MoRe2O9 (Cmmm); GGA-PBEsol; density of states within about 0.4 eV of the Fermi level 0.305 states/eV per atom
WSiGe (Pmmn); r²SCAN; density of states within about 0.4 eV of the Fermi level 0.162 states/eV per atom
AlTa3C2 MAX phase, N_C, dopant: N, 25%; GGA-PBEsol; density of states within about 0.4 eV of the Fermi level 0.286 states/eV per atom
CSi4 (C2/m), neutral C_Si (site 2 of 4), periodic cell with 30 atoms; GGA-PBEsol; density of states within about 0.4 eV of the Fermi level 0.118 states/eV per atom
Zn7Mo (Fm-3m), Ag_Zn (next to 12 Zn), 1/28 substitution; GGA-PBEsol; density of states within about 0.4 eV of the Fermi level 0.263 states/eV per atom
HfPtSe2Te2 (P3m1), neutral Te interstitial, 24-atom cell; LDA; density of states within about 0.4 eV of the Fermi level 0.359 states/eV per atom
Al4Ni3Co (Im-3m); r²SCAN; density of states within about 0.4 eV of the Fermi level 0.359 states/eV per atom; spin polarisation near the Fermi level -8.64 %; largest spin moment on one atom 1.210 μB
ordered Hf0.5Zr0.5N (P4/mmm), neutral N_i, periodic cell with 32 atoms; GGA-PBE; density of states within about 0.4 eV of the Fermi level 0.304 states/eV per atom
Fe4O3F5 (Amm2); LAK; density of states within about 0.4 eV of the Fermi level 0.277 states/eV per atom; spin polarisation near the Fermi level 9.56 %; largest spin moment on one atom 4.099 μB
rock salt ScN (Fm-3m), Sn_Sc, 1/16 substitution; GGA-PBEsol; density of states within about 0.4 eV of the Fermi level 0.074 states/eV per atom
Ti2CN (R-3m), S_N, 1/7 substitution; GGA-PBEsol; density of states within about 0.4 eV of the Fermi level 0.332 states/eV per atom
Ti (Cmcm); r²SCAN; density of states within about 0.4 eV of the Fermi level 1.022 states/eV per atom
AlIr2Si2 (P-3m1); GGA-PBEsol; density of states within about 0.4 eV of the Fermi level 0.224 states/eV per atom
Sn4Ni3Co3Te2S2 (Cm); LDA; density of states within about 0.4 eV of the Fermi level 0.681 states/eV per atom
ZrHfCO (R3m); GGA-PBE; density of states within about 0.4 eV of the Fermi level 0.286 states/eV per atom
IrTiO4 (Cmmm), neutral Va_Ir, periodic cell with 24 atoms; GGA-PBE; density of states within about 0.4 eV of the Fermi level 0.512 states/eV per atom